{"formula": "hexagonal AsGa", "sg": "No. 186", "case": "prism-plane stacking fault with (11-20) fault plane, displacement vector 1/2[1-101]", "xc": "r2SCAN meta-GGA", "remark": "not checked against measurements", "planar fault energy [mJ/m²]": 457}
{"formula": "the second intermediate in the aqueous cleavage of the Ti-O bond of Ti(OH)3-OTi(OH)3 (a cluster model of TiO2) by H3PO4", "case": "3 further explicit waters, etchant at 1 mol/L, a path on which the metal first binds the new group; at this point: with the bond whole and a new group other than water on the metal", "xc": "B3LYP-D4/C-PCM", "distance between the central Ti and the leaving O [angstrom]": 1.793}
{"formula": "(101) surface of α-cristobalite SiO2 with a single-silanol density of 4.9 nm⁻²", "case": "C atom (in C12H15Hf; bonded to 3 H and C; one of 2 alike) of the adsorbed product of the step O-Hf(MeCp)2(OMe)* → O-HfH(MeCp)2* + H2C=O (earlier: Hf(MeCp)2Me(OMe) binds at O-H and loses Me as CH4), surface concentration Γ = 0.61 nm⁻²", "xc": "HSE06 ΔSCF on r2SCAN+rVV10 geometries", "remark": "its lab check passed, but had no case like this; the product may have lower forms", "binding energy Eb of the carbon 1s level with respect to the vacuum level of the surface without adsorbates (calibrated to one measured line) [eV]": 290.65}
{"formula": "clean (110) surface of molybdenum", "case": "reaction Ru(EtCp)(dmpd) → C14H19Ru* + H* (by C-H scission; Ru(EtCp)(dmpd) = (2,4-dimethylpentadienyl)(ethylcyclopentadienyl)ruthenium), lateral cell area: 1.12 nm²", "xc": "optB88-vdW//r2SCAN+rVV10", "remark": "r2SCAN+rVV10 missed its lab check on barriers; a lower path may exist; crowded by its periodic images; the adsorbed molecule has a nearly broken bond", "reaction barrier from the adsorbed state [eV]": 0.88}
{"formula": "Ga2O3 (amorphous)", "case": "Ga atom (bonded to 5 O at 1.87 to 1.99 Å), no defects, quench #2", "xc": "LAK on r2SCAN geometries", "remark": "such values missed their lab check; a learned potential made the glass", "gallium-71 quadrupolar coupling C_Q [MHz]": -7.6}
{"formula": "amorphous Si3N4 with 4.3 NH2 and 4.3 NH per nm²", "case": "H2 adsorbed on a full inhibitor layer of benzotriazole (bound by benzotriazole + NH2* → C6H4N3* + NH3; 3.4 per nm²), 1.16 nm² cell", "xc": "r2SCAN+rVV10", "remark": "this method missed its lab check on layers' densities and losses; one patch of a glass that a learned potential made; the slab has a lower form", "molecular adsorption energy (negative if bound) [eV]": -0.13}
{"formula": "CN adspecies on the Si-terminated (011) surface of PtSi (cell axes b < a < c)", "xc": "rev-vdW-DF2", "q_Bader(ads) [e]": -0.84, "adsorption-induced work function change at a coverage of one adsorbate per 1.58 nm² [eV]": 0.51, "ω_max of the adsorbate (harmonic) [cm-1]": 2171}
{"formula": "bare Ru(0001)", "case": "reaction MoF6 → MoF5* + F*, 1.01 nm² cell", "xc": "optB88-vdW//r2SCAN+rVV10", "remark": "r2SCAN+rVV10 missed its lab check on barriers", "reaction barrier from the adsorbed state [eV]": 0.04, "ΔETS (vs. separated reactants) [eV]": -1.56}
{"formula": "interstitial O at the coincidence interface of CoAl(110) with Si-terminated 3C-SiC(111)", "case": "solute coverage 1 atom per 0.90 nm², 8:11 coincidence cell, 12.4° rotation, SiC strained 3.1% and -3.3%", "xc": "DFT (PBEsol)", "remark": "the same calculation in r2SCAN missed its lab check; an idealized interface, with no sites tried inside the SiC; the host has moments that may be an artifact; the interface was relaxed in a higher electronic state; includes a transfer of charge that parted faces wouldn't have", "change in Griffith work of interfacial separation per solute atom (Rice-Wang, negative if embrittling), solute on the SiC fracture surface [eV]": -0.99}
{"formula": "Al-substituting Cu at the [001] symmetric tilt Σ5 (310) grain boundary in CsCl-type RhAl", "case": "solute coverage of one atom per 0.84 nm²", "xc": "RPBE", "remark": "not checked against measurements", "effect of solute on work of separation, per solute atom, Rice-Wang (positive = cohesion-enhancing, negative = embrittling), ground-state solute site on either fracture surface [eV]": 0.39}
{"formula": "fluorinated (111)-oriented slab of bixbyite In2O3 with 3.4 × 10¹⁴ fluorine atoms per cm²", "case": "ligand transfer F* + SiCl4 → Cl* + SiFCl3, which hands Cl to a top In atom (originally bonded to 3 O and 3 F), lateral cell area of 1.78 nm²", "xc": "ωB97M-V//r2SCAN+rVV10", "remark": "not checked against measurements", "ΔE_ads before reaction (negative if bound) [eV]": -0.52, "reaction energy ΔE = E(separated products) − E(separated reactants) [eV]": -0.95, "reaction energy with products still adsorbed, relative to the separated reactants [eV]": -1.54, "E_des(product) [eV]": 0.59}
{"formula": "Ni(CH2CHCH2)(CH2CHCH)/δ-Ni2Si(100) (Ni-terminated, axes b < a < c)", "xc": "optB88-vdW//rev-vdW-DF2", "remark": "the same calculation in rev-vdW-DF2 missed its lab check", "energy of formation from Ni(s), CH4(g) and H2(g) [eV]": 4.92}
{"formula": "single adsorbed W atom on W(110) surface-alloyed with Ge to 25% of the top layer", "xc": "transition-state theory on PBEsol with r2SCAN+rVV10's prefactor", "remark": "not checked against measurements; the added element's arrangement is assumed", "hop frequency per pathway in the easiest direction at 25 °C [s⁻¹]": 4.1e-06, "hop frequency per pathway in the easiest direction at 100 °C [s⁻¹]": 0.015, "hop frequency per pathway in the easiest direction at 250 °C [s⁻¹]": 180, "hop frequency per pathway in the easiest direction at 400 °C [s⁻¹]": 32000}
{"formula": "otherwise H-passivated Ge(001)-2×1 surface", "case": "reaction Ge2H6(g) → GeH3* + GeH3* (dissociative adsorption; GeH3 goes to the Sn atom and GeH3 to the Ge atom) at the two atoms of one dimer (bare Ge and bare Sn), 2.56 nm² slab cell", "xc": "transition-state theory on rev-vdW-DF2//r2SCAN+rVV10", "remark": "r2SCAN+rVV10 missed its lab check on barriers; a lower path may exist", "log10(rate/s⁻¹) per free site from the gas at 1 Torr, 300 °C": -4.2, "log10(rate/s⁻¹) per free site from the gas at 1 Torr, 400 °C": -3.3, "log10(rate/s⁻¹) per free site from the gas at 1 Torr, 500 °C": -2.6, "log10 of the rate coefficient in s⁻¹ for crossing the barrier out of the adsorbed state at 300 °C": 3.1, "log10 of the rate coefficient in s⁻¹ for crossing the barrier out of the adsorbed state at 400 °C": 4.6, "log10 of the rate coefficient in s⁻¹ for crossing the barrier out of the adsorbed state at 500 °C": 5.6}
{"formula": "SeH⁺ formation via neutral loss of NCO from SeH(NCO)⁺ in the gas phase", "xc": "ωB97M-V//ωB97X-D3(BJ)", "remark": "not checked against measurements", "dissociation energy at 0 K [eV]": 3.09}
{"formula": "*AlHBr2 → *AlHBr + *Br on Al3Ti(110) (Al-terminated)", "xc": "RPBE//rev-vdW-DF2", "activation barrier relative to the adsorbed reactant [eV]": 0.25, "transition-state energy relative to the gas-phase reactant [eV]": -1.14}
{"formula": "Σ3 (552)/(112) asymmetric tilt boundary about [1-10] in CsCl-type IrAl", "xc": "r2SCAN + Landauer transport", "remark": "this method missed its lab check on pure metals' clean boundaries; may not be converged", "specific resistance [fΩ m²]": 7.05, "R̄ (incident from (552) grain) [%]": 68.7, "R̄ (incident from (112) grain) [%]": 68.6, "Landauer G/A [×10¹⁵ S/m²]": 0.09730}
{"formula": "wurtzite GaN alloyed with Yb at 8.33% of the cation sites", "case": "cell and ions relaxed to zero stress, single Ga44Yb4N48 SQS cell", "xc": "r2SCAN+rVV10", "remark": "not checked against measurements", "longitudinal wave velocity along the c axis at constant electric displacement [km s⁻¹]": 7.31}
{"formula": "anatase TiO2 with 2 V for Ti and 2 N for O in 8 formula units", "case": "lowest arrangement found, stress-free, space group P21, the ideal anatase cell's axes a ≤ b", "xc": "r2SCAN+rVV10", "remark": "this method missed its lab check; the cell is polar, so this may be a frozen ferroelectric's response", "soft phonon frequency for polarization along a [cm-1]": 246, "b-axis soft-mode frequency [cm-1]": 246, "soft-mode frequency along the c axis [cm-1]": 287, "relative contribution of the soft mode to the lattice dielectric constant along a": 0.11, "soft-mode dielectric strength normalised to the sum over all polar phonons (E ∥ b)": 0.11, "soft-mode fraction of the ionic dielectric constant along c": 0.44}
{"formula": "fluorinated monoclinic ZrO2(-111), with 18.0 F per nm²", "case": "etch step *ZrF4 + *O + HF(g) + H2O(g) → *ZrF4-F + *O-H + H2O(g) (HF splitting its H-F bond over ZrF4 and O, with H2O as the proton's relay), at a site with one Zr that starts bonded to O at 1.97, O at 1.99, O at 2.24, F at 2.02, F at 2.07, F at 2.16 and F at 2.36 Å, 1.33 nm² cell", "xc": "r2SCAN+rVV10", "remark": "the surface is metastable, as it has a lower form", "pre-reaction highest occupied energy level of the slab with respect to vacuum [eV]": -9.62, "E_LUMO − E_vac of the slab before reaction [eV]": -4.91, "E_HOMO − E_vac of the slab (after the step, any gaseous product desorbed) [eV]": -9.72, "lowest unoccupied energy level of the slab relative to vacuum after the reaction step and removal of any gaseous product [eV]": -5.11}
{"formula": "HfCl4/m-HfO2(-111) (clean surface)", "case": "intact molecule, surface coverage 0.76 nm^-2", "xc": "ωB97M-V//r2SCAN+rVV10", "remark": "not checked against measurements; partly dissociated, with a bond stretched by over 18%", "Ead (negative values indicate attraction to the surface) [eV]": -3.75}
{"formula": "a-In–Ga–Zn–O with cation ratio In:Ga:Zn = 10:1:1", "case": "In atom (bonded to 6 O; 3.97 Å from the defect) at interstitial H (charge -1; as a hydroxyl; nearest metals In at 2.4 Å, In at 2.5 Å, In at 2.6 Å, In at 2.9 Å and In at 3.1 Å)", "xc": "LAK on r2SCAN geometries", "remark": "such values missed their lab check, which had only other elements; a learned potential made the glass; it may ionize in a larger cell; metals trap two of the electrons, and in HSE06 such forms are almost never as stable as charge +1", "QCC C_Q for In-115 [MHz]": -176}
{"formula": "gas-phase dissociation iPr → C3H6 + H", "case": "parent molecule: isopropyl radical", "xc": "r2SCAN-D4//ωB97X-D3(BJ)", "remark": "not checked against measurements", "D_0 [eV]": 1.76}
{"formula": "InGaZnO4", "sg": "P2/m", "case": "Li on Zn's site next to Li on Zn's site, with its cations ordered, in its lowest form at each charge", "xc": "DD-r2SCAN", "remark": "the supercell may bias an open shell's anisotropy; not checked against measurements", "dE_f/dε_∥ ((001) biaxial strain, tension positive, charge state -1, EF = E_VBM) [meV/%]": -14, "first derivative of the defect formation energy with respect to tensile strain, [100] uniaxial stress, q = -1, Fermi level pinned at the top of the valence band [meV/%]": -6}
{"formula": "pristine platinum (111) surface", "case": "one impact of a neutral 14.3 eV Xe atom, approach at 45° from perpendicular, extrapolated incoming path passing two first-layer Pt atoms at 0.94 and 1.90 Å, target temperature 0 K, depth increasing inward from the highest host atom", "xc": "r2SCAN molecular dynamics", "remark": "one trajectory, not a mean", "nearest-neighbor distance of the projectile at t = 1.3 fs [angstrom]": 4.44, "nearest-neighbor distance of the projectile at t = 16.5 fs [angstrom]": 3.83, "nearest-neighbor distance of the projectile at t = 30.6 fs [angstrom]": 3.30, "nearest-neighbor distance of the projectile at t = 44.7 fs [angstrom]": 2.81, "nearest-neighbor distance of the projectile at t = 59 fs [angstrom]": 2.42, "nearest-neighbor distance of the projectile at t = 74 fs [angstrom]": 2.23}
{"formula": "bare C54-TiSi2(001)", "case": "surface Si atom (bonded to 3 Si and 4 Ti, and to O of the adsorbate; level with the adsorbate-free surface's top heavy atom) beside intact adsorbed acetic acid, coverage 0.64 per nm²", "xc": "r2SCAN+rVV10", "remark": "the thin slab distorts; the surface is metastable, as it has a lower form", "shortest Si–Si bond [angstrom]": 2.51, "maximum bond distance r_max(Si–Si) [angstrom]": 2.61, "length of the shortest silicon–titanium bond [angstrom]": 2.58, "length of the longest silicon–titanium bond [angstrom]": 2.98, "Si–O bond length to the adsorbate [angstrom]": 1.83}
{"formula": "Si", "sg": "No. 227", "case": "ordered alloy with aluminum at a site fraction x = 1/16 on the silicon sublattice, neutral Si15Al supercell, space group F-43m, uniaxial tension along [111], all other stress components relaxed", "xc": "r2SCAN meta-GGA", "true stress in tension at 15% strain [GPa]": 19.2, "true stress in tension at 17.5% strain [GPa]": 20.3, "true stress in tension at 18.8% strain [GPa]": 20.3, "true stress in tension at 20% strain [GPa]": 20.3, "true stress in tension at 21.2% strain [GPa]": 20.3, "true stress in tension at 22.5% strain [GPa]": 19.5}
{"formula": "reaction [Ba(H2O)9]²⁺ + H3SiO4⁻ ⇌ [Ba(H3SiO4)(H2O)7]⁺ + 2 H2O in aqueous solution", "case": "ligand, in any protonation state: silicate", "xc": "r2SCAN-D4/SMD//B3LYP-D4 with no outer waters", "remark": "the same calculation in ωB97M-V/SMD missed its lab check; the method's mean absolute error on like measurements is 8.8 log units", "log₁₀ K_bind (25 °C)": 5.1}
{"formula": "extra Ga atom in ordinary-density amorphous SiO2 built by bond switching", "case": "charge state +1, averaged over cells", "xc": "r2SCAN+rVV10 on r2SCAN geometries", "remark": "not checked against measurements; the glass is a bond-switching model", "diffusion barrier for 10 Å of travel starting at the global-minimum site [eV]": 0.64}
{"formula": "free-standing (111) slab of monoclinic (P21/c) Hf0.5Zr0.5O2 with 5 cation layers", "case": "ordering: alternating Hf/Zr planes, surface substitution: O → 2 F, substitutions per face per cell: 4, cell area: 49 Å²", "xc": "r2SCAN+rVV10", "remark": "not checked against measurements", "vertical distance from cation layer 1 to cation layer 2, counted from the face where the vacuum level is higher [angstrom]": 2.906, "vertical distance from cation layer 2 to cation layer 3, counted from the face where the vacuum level is higher [angstrom]": 2.827, "vertical distance from cation layer 3 to cation layer 4, counted from the face where the vacuum level is higher [angstrom]": 2.828, "vertical distance from cation layer 4 to cation layer 5, counted from the face where the vacuum level is higher [angstrom]": 2.833}
{"formula": "an O vacancy near the interface of HfO2/SiO2 on Si0.5Ge0.5(001) strained to Si", "case": "0.1 Å into the amorphous SiO2 from interface 1, the upper (001) face of Si0.5Ge0.5 against SiO2, at a site bonded to 2 Si", "xc": "r2SCAN meta-GGA", "remark": "one site in one model; not converged with the cell's size; the same calculation in HSE06 missed its lab check", "U_eff (q = -1) [eV]": -1.65}
{"formula": "CoCp2 adsorbed on Co(0001)", "xc": "r2SCAN+rVV10//rev-vdW-DF2", "remark": "the same calculation in rev-vdW-DF2 missed its lab check on binding energies", "harmonic free energy of adsorption at 10 Pa and 200 °C [eV]": 0.06, "harmonic free energy of adsorption at 10 Pa and 300 °C [eV]": 0.33, "harmonic free energy of adsorption at 10 Pa and 400 °C [eV]": 0.60}